Calculated properties

crystal & space group & system & method & unit-cell parameter a [Å] & b [Å] & lattice parameter c [Å] & average nearest-neighbor distance at the 12-coordinate dopant site [Å] & relative variation of the volume per atom [%] \\
\hline
TaAl2 & Pnma & Ti substituting for Ta, 1 in 8 & DFT-r2SCAN & 5.656 & 3.836 & 8.839 & 2.835 & -0.128 \\